Simulation summary

r2SCAN+rVV10 predicts that NaSn2Te3 (space group Pnma) has a volume of 31.0 Å^3/atom.
DFT (r2SCAN) predicts that SmLuO3 (space group Pnma) has a bulk modulus B_0 of 161 GPa.
RPBE predicts that the (110) face of WSi (space group P4/nmm) (slab: large) has a RPBE adsorption energy of H of -0.29 eV, an E_ads of OH (RPBE) of -0.569 eV and a RPBE adsorption energy of H relative to that of OH of 0.28 eV.
DFT (r2SCAN) predicts that Pd7Se2 (space group P21/c) has a net magnetic moment μ of 0.00 μB/atom.
the study of a defect (r2SCAN, against HSE06's band edges) predicts that the O_i defect in SrNb8O14 (space group Pbam) has an E_f(defect) at E_F = (E_V + E_C)/2 for the most favorable chemical potentials of 2.32 eV and a midgap interstitial formation energy E_form relative to the elemental phase of -1.37 eV.
evGW0 from r2SCAN gives ordered LiMg0.5Cd0.5P (space group P-4m2) a lowest direct quasiparticle bandgap at the evGW₀ level of 2.63 eV.
r2SCAN+rVV10 predicts that Co3Ta4Se12 (space group P-1) has a density of 7.64 g/cm3, an E_compound − E_competing phases of -8 meV per atom and an E_coh of 4.99 eV atom⁻¹.
As measured, CuGaTe2 (I-42d) has a band gap of 1.23 eV (chalcopyrite). an optimally tuned hybrid with spin-orbit coupling predicts that chalcopyrite copper gallium telluride has a calculated E_g of 1.23 eV.
the study of doping limits (r2SCAN+rVV10, against HSE06's band edges) predicts that AgCdGaTe3 (space group Cm) has an E_CBM − E_pin for n-type doping of 0.16 eV and a p-type pinning energy relative to the VBM of -0.05 eV.
DFT (r2SCAN) gives the (100) surface of Ti5Zn2Al (space group I4/mmm) a vacuum work function of 3.87 eV.
DFT (r2SCAN) predicts that LiInAl4S8 (space group F-43m) has a net magnetic moment μ of 0.00 μB/atom.
DFT (r2SCAN) gives RuAl6 (space group Cmcm) a majority-minus-minority spin polarisation of the current of 0.00 %, a ħω_p (minimum over directions) of 1.86 eV, a maximum plasma frequency over all directions of 4.15 eV, a resistivity scaling figure of merit ρ_0 × λ of 25.2 10⁻¹⁶ Ω m², a (ρλ)_min (best transport axis) of 17.2 10⁻¹⁶ Ω m² and a (ρλ)_max (worst axis) of 66.5 10⁻¹⁶ Ω m².